DFT results

According to PET-OMat-S (machine-learned potential), Mg2Be3SSe4 (R3m) (remark: without LO-TO splitting) has a top zone-centre optical mode of 593 cm⁻¹.
At the DFT-PBEsol level, NbW2CoAl2 (Pmma) (remark: without LO-TO splitting) shows a top zone-centre optical mode of 392 cm⁻¹.
At the DFT-PBEsol level, Cu2NiSn (P4/mmm) (-3% uniaxial strain along [110]) (remark: without LO-TO splitting) shows a top zone-centre optical mode of 254 cm⁻¹.
According to SevenNet-l3i5 (machine-learned potential), Ru2RhNi2Co5 (R-3m) (remark: without LO-TO splitting) has a top zone-centre optical mode of 251 cm⁻¹.
According to PET-OMat-S (machine-learned potential), NiTlS (C2/m) (remark: without LO-TO splitting) has a top zone-centre optical mode of 378 cm⁻¹.
At the N12 level, BaAl2PbO6 (R-3) (remark: without LO-TO splitting) shows a top zone-centre optical mode of 592 cm⁻¹.
At the DFT-PBEsol level, LiZrIrSn (F-43m) (remark: without LO-TO splitting) shows a top zone-centre optical mode of 384 cm⁻¹.
According to DFT-PBEsol, Co2TaN3 (C2/m) (remark: without LO-TO splitting) has a top zone-centre optical mode of 626 cm⁻¹.
According to WC, AgAu2InSn2 (P-4m2) (remark: without LO-TO splitting) has a top zone-centre optical mode of 160 cm⁻¹.
According to MACE-MPA-0 (machine-learned potential), PdAu3Sb6 (P3m1) (remark: without LO-TO splitting) has a top zone-centre optical mode of 128 cm⁻¹.
According to EAM (force field), Ti4FeCo3 (P4/mmm) (remark: without LO-TO splitting) has a top zone-centre optical mode of 271 cm⁻¹.
According to MACE-MPA-0 (machine-learned potential), Hf2TiO (Cc) (remark: without LO-TO splitting) has a top zone-centre optical mode of 420 cm⁻¹.